First-principles data

compound & space group & system & method & remark & result \\
\hline
amorphous HfO2 with 6.7 OH per nm² & - & reaction [C4H9S]* + HfCp2Me2 → Me* + [C4H9S]Hf(C5H5)2Me (HfCp2Me2 = bis(cyclopentadienyl)dimethylhafnium) at a full inhibitor layer of butanethiol (bound by BuSH + OH* → C4H9S* + H2O; 3.3 per nm²), less one molecule per cell,, 1.19 nm² cell, gas at 10 Pa & transition-state theory on HSE06-D3(BJ)//r2SCAN+rVV10 & not checked against measurements; an unconfirmed saddle; one patch of a glass that a learned potential made; with estimated vibrations & log10 of the net rate per site in s⁻¹, ignoring competing reactions (150 °C) -15.2; log10 of the net rate per site in s⁻¹, ignoring competing reactions (250 °C) -11.4; log10 of the net rate per site in s⁻¹, ignoring competing reactions (350 °C) -8.8 \\
carbon outdiffusion at the silicon-terminated (111) surface of C54 TiSi$_2$ & - & axes a < b < c, 1.5 C atoms/nm², from its most stable site 2.15 to 4.3 Å deep to that up to 2.15 Å deep & BEEF-vdW on rescaled rev-vdW-DF2 geometries & not checked against measurements; the clean surface is partly reconstructed & overall barrier (without zero-point energy) 0.48 eV \\
4H-silicon carbide & - & O–B complex (O$_{\mathrm{C}}$–B$_{\mathrm{C}}$), 4H polytype, charge +1, on the C site with 4 Si at 1.89 Å and the C site with 4 Si at 1.88 to 1.90 Å, atom: Si with 2 C at 1.83 to 1.84 Å, 1 B at 1.85 Å and 1 O at 2.33 Å, 1.8 Å from the defect & PBEsol ΔSCF on r2SCAN geometries & such values missed their lab check; the frozen core may make Si's shifts 10 to 20% too large & core-level Si 2p binding-energy shift (relative to the same site in the perfect crystal) 0.32 eV; core-level Si 2p binding-energy shift (relative to the mean over Si's sites in the perfect crystal) 0.34 eV \\
InGaZnO$_4$ (amorphous, low density, 5.53 g/cm³) & - & O atom (bonded to 1 In, 2 Ga and 1 Zn at 1.90 to 2.31 Å), non-defective cell, melt-quench realization 2 & r2SCAN & such values missed their lab check; a learned potential made the glass & quadrupole coupling C_Q of ¹⁷O 2.72 MHz; field-gradient asymmetry η 0.89 \\
iPrOH adsorbed on Si(111), with one H on each top Si atom & - & coverage 0.87 per nm², intact & r2SCAN+rVV10 & - & shortest nonbonded distance from adsorbate H to surface H 2.27 Å \\
monoclinic zirconia & P2$_1$/c, No. 14 & F atom occupying an O lattice site (F$_{\mathrm{O}}$), Wyckoff position 4e, coordinated by 3 Zr and 1 O at an average distance of 2.21 Å & DD-RSH-CAM & this method missed its lab check on levels & emission width at 300 K (hole capture at charge 0) 0.65 eV \\
SnO2 (P42/mnm) with Cl on 2.08% of the O sites (1.1×10²¹ cm⁻³) & - & periodic array of neutral dopants, at the undoped r2SCAN lattice, site symmetry mm2, no spin-orbit coupling & HSE06 on r2SCAN geometries & this method missed its lab check; another form is close in energy, and other methods may prefer it & Fermi level above the valence band edge 4.069 eV; rise of the absorption edge 1.434 eV; optical effective mass of the electrons 0.378 m_e; unscreened plasma energy 2.05 eV \\
GaN (gallium nitride) & - & diffusion of interstitial Cr, path: the lowest for long-range travel within one plane, charge +3 & r2SCAN & the supercell may bias an open shell's anisotropy; not checked against measurements & lowest principal value of the saddle's elastic dipole less the ground state's orientation average (positive if it expands the crystal) 2.2 eV; middle principal value of the saddle's elastic dipole less the ground state's orientation average (positive if it expands the crystal) 7.5 eV; highest principal value of the saddle's elastic dipole less the ground state's orientation average (positive if it expands the crystal) 12.5 eV \\
reaction HF + Si(OH)$_3$(SiH$_3$) → SiF(OH)$_3$ + SiH$_4$ in aqueous solution & - & pure water as a continuum only, non-dissociated solutes at 1 mol/L & PBE0-D3(BJ)/SMD//B3LYP-D4 & checked against only a few measurements; the continuum hydrates HF too weakly & Gibbs energy of reaction at 25 °C -142.8 kJ/mol \\
bare ruthenium(0001) & - & reaction SiH2(NEt2)2 → SiH(NEt2)2* + H* (SiH2(NEt2)2 = bis(diethylamino)silane) at a full inhibitor layer of aniline (bound by aniline → C6H6N* + ½ H2; 1.9 per nm²), less one molecule per cell,, 1.57 nm² slab cell, gas phase at 10 Pa & transition-state theory on optB88-vdW//r2SCAN+rVV10 & not checked against measurements; from a constrained structure, not a true saddle; with estimated vibrations & log10 of the net rate per site in s⁻¹, ignoring competing reactions (150 °C) 4.3; log10 of the net rate per site in s⁻¹, ignoring competing reactions (250 °C) 4.2; log10 of the net rate per site in s⁻¹, ignoring competing reactions (350 °C) 4.2 \\
Hf in place of one Ir atom 4.4 Å below the Al/Ir-terminated IrAl(110) surface & - & - & r2SCAN+rVV10 on rescaled rev-vdW-DF2 geometries & the same calculation in rev-vdW-DF2 missed its lab check on pure metals & substitution energy (Hf taken from solid Hf, Ir returned to solid Ir) 2.27 eV \\
isolated Na⁰–Ge⁰ atom pair & - & lowest electronic state found, relative to the separated-atom limit & scalar-relativistic LDA & not checked against measurements & interaction energy (0.45 Å apart) 953.0 eV; interaction energy (0.5 Å apart) 701.8 eV; interaction energy (0.6 Å apart) 409.7 eV; interaction energy (0.7 Å apart) 248.1 eV; interaction energy (0.8 Å apart) 147.7 eV; interaction energy (0.9 Å apart) 88.82 eV \\
dissociation of adsorbed CHNH$_2$ to adsorbed CNH$_2$ and H on Sc/Si-terminated ScSi(010) (unit cell with c < a < b) & - & - & r2SCAN+rVV10//rev-vdW-DF2 & not checked against measurements; the program warned about an electronic state & reaction energy (each species adsorbed separately) -0.06 eV \\
amorphous SiO$_2$ with 4.1 Si-CH$_3$ groups/nm² & - & surface C atom (bonded to 3 H, and to O of the adsorbate; 2.7 Å above the adsorbate-free surface's top heavy atom) beside reacted RuO4 (turned into CH3O4Ru (with CH3 from the slab, on Si)), adsorption density 0.69 nm⁻² & HSE06 ΔSCF on r2SCAN+rVV10 geometries & its lab check passed, but had no case like this; one small patch, and a learned potential made the glass; other products may be lower & core-level C 1s binding energy (from the vacuum level of the adsorbate-free surface, calibrated to one measured line) 291.58 eV \\
hydroxylated α-Al2O3(0001), with 15.3 bridging OH per nm² & - & band of the umbrella of CH3 bonded to Si (2 modes per cell) at the reacting site after the step O-H* + SiMe2(NMe2)2 → O-SiMe2(NMe2)* + HNMe2, 1.4 nm² cell & rev-vdW-DF2 & not checked against measurements; the product may have lower forms & infrared intensity (per cell, field normal to the surface) 17 km/mol \\
one He atom on free-standing pristine hexagonal bilayer SiO2 & - & at the transition state for passing through & r2SCAN+rVV10 & - & harmonic wavenumber of the guest with the sheet held still (highest mode) 274 cm-1; harmonic wavenumber of the guest with the sheet held still (2nd highest mode) 253 cm-1; imaginary wavenumber along the path with the sheet held still 115 cm-1 \\
gaseous TaS⁺ & - & triplet, cation of: tantalum monosulfide & ωB97X-D3(BJ) & a ground state's spin is unsure & zero-point energy 0.039 eV; harmonic wavenumber 627 cm-1 \\
HCN* → CN* + H* on the Si-terminated TaSi$_2$(10-12) surface & - & - & harmonic transition-state theory on RPBE//rev-vdW-DF2 & the surface itself rearranges & log10 of the forward rate constant in s⁻¹ (200 °C) 3.5; log10 of the forward rate constant in s⁻¹ (300 °C) 5.3; log10 of the forward rate constant in s⁻¹ (400 °C) 6.6; log10 of the backward rate constant in s⁻¹ (300 °C, per site at unit coverages) 7.4; log10 of the reaction probability per collision from the gas (300 °C) -1.7 \\
gallium zinc oxide (amorphous, 1 Ga per 1 Zn) & - & O atom (bonded to 2 Ga and 1 Zn; 3.95 Å from the defect) at an O vacancy holding one H (charge +1; as H on metal; the missing O was bonded to 3 Ga; nearest metals Ga at 1.7 Å, Ga at 2.0 Å, Ga at 2.7 Å, Zn at 3.2 Å and Zn at 3.2 Å) & r2SCAN & not checked against measurements; a learned potential made the glass; without the cell's charged background, about 0.2 eV higher per unit of positive charge; with the core hole its sign may differ & initial-state O 1s binding-energy shift (relative to its element's mean in the defect-free film) -0.24 eV; initial-state O 1s binding-energy shift (relative to the same atom without the defect) 0.01 eV \\
isolated Mn⁰–Te⁰ atom pair & - & lowest electronic state found, relative to the separated-atom limit & scalar-relativistic LDA & not checked against measurements & interaction energy (1.3 Å apart) 43.18 eV; interaction energy (1.4 Å apart) 27.35 eV; interaction energy (1.5 Å apart) 16.66 eV; interaction energy (1.6 Å apart) 9.421 eV; interaction energy (1.8 Å apart) 1.202 eV; interaction energy (2 Å apart) -2.266 eV \\
rocksalt Al$_{0.75}$Sc$_{0.25}$N co-doped with 4.17% Mg on the cation sublattice and 4.17% O on the anion sublattice & - & fully relaxed, single Al$_{34}$Sc$_{12}$Mg$_2$N$_{46}$O$_2$ SQS & r2SCAN+rVV10 & - & effective coordination number of O 5.7; mean bond length of O 2.138 Å; effective coordination number of N 5.8; mean bond length of N 2.076 Å \\
wurtzite CoO(0001) with 5.7 bridging OH per nm² (a model of cobalt's native oxide) & - & reaction C5H7O2* + H2O → Hacac + OH* at a full inhibitor layer of acetylacetone (enol) (bound by Hacac + OH* → C5H7O2* + H2O; 2.8 per nm²), 1.40 nm² cell & HSE06-D3(BJ)//r2SCAN+rVV10 & r2SCAN+rVV10 missed its lab check on layers' densities and losses & reaction energy (from the separated reactants to the adsorbed products) 0.63 eV; reaction energy (from the separated reactants to the separated products) 1.11 eV; reaction energy (from the separated reactants to the separated products, with the surface annealed) 0.95 eV; desorption energy of the gaseous product 0.48 eV \\
Mo(110) with 14.3 F atoms per nm² coadsorbed with a pre-existing (2×1) half monolayer of O in three-fold hollow sites & - & removal of one surface atom as MoF(g), 1.12 nm² surface cell & RPBE//r2SCAN+rVV10 & not checked against measurements; a rebuilt layer, which a real surface needn't reach; an upper bound & removal energy (at the easiest site found, with any ligands taken from the surface) 4.34 eV \\
gas-phase protolysis Ni(CH2CHCH2)Cp + CH3OH → Ni(CH2CHCH2)(CH3O) + CpH & - & - & transition-state theory with Eckart tunneling on PW6B95-D3(BJ)//ωB97X-D3(BJ) & the same calculation in ωB97M-V missed its lab check on rates & log10 of the rate constant in cm³ molecule⁻¹ s⁻¹ (100 °C, high-pressure limit) -27.8; log10 of the rate constant in cm³ molecule⁻¹ s⁻¹ (200 °C, high-pressure limit) -24.7; log10 of the rate constant in cm³ molecule⁻¹ s⁻¹ (300 °C, high-pressure limit) -22.9; log10 of the rate constant in cm³ molecule⁻¹ s⁻¹ (400 °C, high-pressure limit) -21.6 \\